DFT results

CaCd in R-3m was studied in optB88-vdW, where its volume equals 28.2 Å³ per atom.

magnesite (MgCO<sub>3</sub>) in R-3c, No. 167 was studied in DFT (PBEsol), where its bulk modulus equals 114 GPa. Experiment gives it a bulk modulus of 112 GPa (magnesite, isothermal).